Calculated properties

cubic strontium titanium oxide SrTiO₃ (Pm3̄m, No. 221), cubic perovskite phase, pure shear stress on the (001) plane in the [100] direction / r²SCAN (remark: in r2SCAN the structure is unstable, or nearly so, even before it's strained) / separation of the strontium–oxygen neighbours most extended by the load when sheared to 17.5% strain: 3.021 Å / separation of the strontium–oxygen neighbours most extended by the load when sheared to 21% strain: 3.079 Å / separation of the strontium–oxygen neighbours most extended by the load when sheared to 24.5% strain: 3.141 Å / separation of the strontium–oxygen neighbours most extended by the load when sheared to 28% strain: 3.209 Å / separation of the strontium–oxygen neighbours most extended by the load when sheared to 31.5% strain: 3.284 Å / separation of the strontium–oxygen neighbours most extended by the load when sheared to 35% strain: 3.365 Å